Simulation summary

titanium nitride fluoride (Pbcm) was studied in r2SCAN meta-GGA, where its r2SCAN electronic dielectric constant equals 8.24.
Pd2Te2I (P-3m1) was studied in r²SCAN+rVV10, where its ħω_p (largest principal component) equals 4.66 eV and its average in-plane plasma frequency equals 4.66 eV.
Sc2RuIr (Fm-3m) was studied in r2SCAN meta-GGA, where its r2SCAN-calculated λ × mean-squared phonon energy equals 91 meV² and its ωln equals 19.7 meV.
Within r2SCAN meta-GGA, K2B2TeO6 (R-3m) is found to have a cell volume per atom of 13.3 Å^3/atom.